First-principles data

NiPt6Al2 (Fmmm); r2SCAN; quadrupole coupling size (Al): 3.68 MHz; highest NQR line (Al): 1.07 MHz
Fe2OCl2 (No. 70); r2SCAN+U; electron density of states mass: 2.4 m_e; effective density of conduction states at 300 K: 9.4e+19 per cm³; distance to the next conduction band of its spin: 0.21 eV; hole mass: 8.5 m_e; hole density of states mass: 13 m_e; effective density of valence states at 300 K: 1.2e+21 per cm³
ZrNiRhSi2 (No. 119); r2SCAN; mean Bader charge (Zr): 1.68 e; mean Bader charge (Ni): -0.34 e; mean Bader charge (Rh): -1.33 e; mean Bader charge (Si): 0.00 e
ZnV2O6 (No. 162); r2SCAN; nearest neighbours (V–O): 1.86 Å; nearest neighbours (Zn–O): 2.10 Å
BaNi12B6 (No. 166); r2SCAN; quadrupole coupling size (B): 0.668 MHz; highest NQR line (B): 0.335 MHz
TiV5Mn6 (No. 65); r2SCAN; mean Bader basin volume (Ti): 10.2 Å³; mean Bader basin volume (V): 11.5 Å³; mean Bader basin volume (Mn): 15.1 Å³
TaCuZnGa (No. 47); r2SCAN; field gradient Vzz (Ta): 5.01 ×10²¹ V/m²; field gradient's asymmetry (Ta): 0.18; quadrupole coupling size (Ta): 384 MHz; highest NQR line (Ta): 82.0 MHz; field gradient Vzz (Cu): 4.09 ×10²¹ V/m²; field gradient's asymmetry (Cu): 0.15
Sr2MgCrN4 (No. 59); HSE06; calculated least direct gap: 2.01 eV; calculated band gap with spin-orbit coupling: 1.97 eV
C2H2N10Rb2 (No. 14); r2SCAN+rVV10; shear modulus: 10.1 GPa; Young's modulus: 26.6 GPa; Poisson ratio: 0.31; density: 2.77 g/cm³; hydrostatic bulk modulus: 21.7 GPa; universal anisotropy index: 1.1
Sr2AuGa (Amm2); r2SCAN; elastic constant (C11): 59.5 GPa; elastic constant (C12): 31.4 GPa; elastic constant (C13): 28.0 GPa; elastic constant (C22): 36.7 GPa; elastic constant (C23): 30.2 GPa; elastic constant (C33): 50.7 GPa
C20H20MnN2O8 (No. 2); r2SCAN+rVV10; magnetisation: 0.13 T
IrO(PO4) (No. 15); r2SCAN; log moment slope with log volume: 0.41; hydrostatic bulk modulus: 88.4 GPa
BaRh4B (P6/mmm); r2SCAN; interband ε2 (3 eV): 13; interband ε2 (5 eV): 6.7
Ca2Mn2O2SeS (No. 8); r2SCAN; energy above hull: 0.0 meV/atom; cohesive energy: 4.88 eV/atom; density: 3.68 g/cm³
hieratite (K2SiF6); r2SCAN; energy of formation: -3.42 eV per atom [experiment: formation enthalpy = -2956 kJ/mol (298 K)]
SrZn2InGe (No. 107); r2SCAN; mean Bader basin volume (Sr): 19.8 Å³; mean Bader basin volume (Zn): 18.6 Å³; mean Bader basin volume (In): 27.3 Å³; mean Bader basin volume (Ge): 26.2 Å³
In (No. 139); r2SCAN; interband ε2 (3 eV): 4.2; interband ε2 (5 eV): 0.87
CoN2Se2 (No. 12); r2SCAN+rVV10; interband ε2 (3 eV): 7.1; interband ε2 (5 eV): 2.6
YSc5Cu6 (No. 71); r2SCAN; interband ε2 (3 eV): 7.4; interband ε2 (5 eV): 8.3
Sn3SbAs2 (No. 42); r2SCAN+rVV10; elastic constant (C11): 152 GPa; elastic constant (C12): 35.8 GPa; elastic constant (C13): 24.6 GPa; elastic constant (C22): 156 GPa; elastic constant (C23): 27.2 GPa; elastic constant (C33): 65.3 GPa
Sc6Ge2AsS3 (No. 12); r2SCAN; calculated band gap: 0.00 eV
C15H11AgCl3N5O3 (No. 2); HSE06; calculated band gap: 2.93 eV
CsLiVCl6 (No. 149); HSE06; calculated band gap: 2.48 eV
Ca2Rh3As2 (No. 12); r2SCAN; calculated band gap: 0.00 eV